Simulation summary

formula  space group  system  method  remark  result
perovskite-type SrTiO₃ in which magnesium replaces 1 of the titanium atoms and lanthanum replaces 2 of the strontium atoms in 4 formula units  -  energetically preferred among sampled configurations, mechanically free, P1 structure  DD-PBE0 on r²SCAN+rVV10 geometries  not checked against measurements  calculated band gap E_g 3.8 eV
transition state of the gas-phase ligand exchange Cu(acac)2 + SiH2Cl2 → Cu(acac)Cl + SiH2ClOC(CH3)(CHC(CH3)(O))  -  doublet path; acac: acetylacetonate  ωB97X-D3(BJ)  -  forming Si–O bond length 1.95 Å; Mayer bond index for the forming Si-O bond 0.50
an extra Ru atom in silicon-rich hydrogenated amorphous silicon nitride (SiN:H) with 13% H  -  charge +4, Fermi level at mid-gap, mean over cells' lowest sites  r2SCAN  not checked against measurements; the glass is a bond-switching model  solution energy relative to bulk Ru 6.59 eV; solution energy with a gas-phase Ru atom as reference 0.32 eV
C2 adsorbate on the Co/Si-terminated CoSi(100) facet  -  -  rev-vdW-DF2  -  Bader net charge Q_ads -1.46 e; ΔΦ upon adsorption (1 adsorbate per 1.17 nm²) 0.26 eV; highest harmonic wavenumber of the adsorbate 1425 1/cm
gas-phase dissociation HfCl4(thf) → HfCl3(thf) + Cl  -  thf: tetrahydrofuran  B2GP-PLYP-D3(BJ)//ωB97X-D3(BJ)  not checked against measurements  BDE at 0 K 5.23 eV
amorphous SiO₂ with 4.1 OH/nm²  -  reaction [C6H4N3]* + Hf(NMe2)4 → NMe2* + [C6H4N3]Hf(NMe2)3 (Hf(NMe2)4 = tetrakis(dimethylamido)hafnium) at a full inhibitor layer of benzotriazole (bound by benzotriazole + OH* → C6H4N3* + H2O; 2.1 per nm²), in-plane cell area 1.45 nm²  rev-vdW-DF2//r²SCAN+rVV10  not checked against measurements; one patch of a glass that a learned potential made; the slab has a lower form  reaction energy from the separated reactants to the adsorbed products -1.50 eV; reaction energy including product desorption, relative to the separated reactants -0.44 eV
zinc-blende Al₀.₆₇Sc₀.₃₃N doped with 18.8% Mg on the cation sublattice and compensated by 6.25% vacancies on the N sublattice  -  zero external stress, random alloy modelled by one Al₂₃Sc₁₆Mg₉N₄₅ SQS  HSE06 on r²SCAN+rVV10 geometries  not checked against measurements  ΔE_VBM with respect to the wurtzite phase (aligned at anion sites) -0.30 eV; conduction band minimum relative to that of the wurtzite phase, anion-aligned -0.39 eV
3C-SiC  F-43m, #216  Gd_Si center, charge state -1, free-carrier scattering neglected  r²SCAN + T-matrix and Boltzmann transport  this method missed its lab check on dopants that give free carriers; the defect's scattering is probably a little low; rough, as it's largely extrapolated to long waves  κ_L at room temperature with 1 × 10²¹ defects/cm³ 48.2 W/(m·K)
individual Li atom on a free-standing 1H-WSe₂ membrane with a single-atom W vacancy  -  -  r²SCAN+rVV10  not checked against measurements; leaving the opening costs more  energy barrier for passing through the monolayer from its lowest-energy site 0.95 eV
amorphous InGaZnO4  -  O atom (bonded to 1 In and 3 Zn; 2.83 Å from the defect) at an O vacancy holding one H (charge +1; as H on metal; the missing O was bonded to 3 In; nearest metals In at 2.0 Å, In at 2.1 Å, In at 2.3 Å, Zn at 3.1 Å and In at 3.1 Å)  HSE06 on r²SCAN geometries  such values missed their lab check; a learned potential made the glass  ¹⁷O QCC (C_Q) -1.26 MHz
amorphous In-Ga-Zn oxide (In:Ga:Zn = 4:2:3)  -  O atom (neighbours Ga at 1.90 Å (which has 5 O), Ga at 1.93 Å (5 O), Zn at 1.95 Å (4 O), In at 2.28 Å (6 O)), defect-free, quenched sample 1  r2SCAN  not checked against measurements; a learned potential made the glass  initial-state O 1s binding energy relative to the average for oxygen in the defect-free film 0.15 eV
β-Si₃N₄(0001) (6.0 NH₂/nm², 6.0 NH/nm²)  -  surface N atom (bonded to 2 H, and to O of the adsorbate; 1.1 Å above the adsorbate-free surface's top heavy atom) beside reacted O3 (split into O2 (on Si) and H2NO (with NH2 from the slab, with no bond to the surface)), adsorbed at an areal density of 0.67/nm²  r²SCAN ΔSCF on r²SCAN+rVV10 geometries  its lab check passed, but had no case like this; other products may be lower; less sure, as electrons probably drifted into a level that the hole pulls down  N 1s BE (vs. E_vac of the adsorbate-free surface, one-point calibration to experiment) 405.20 eV; ΔE_B(N 1s) relative to the substrate line 4.78 eV; N 1s final-state shift vs. the substrate line 0.62 eV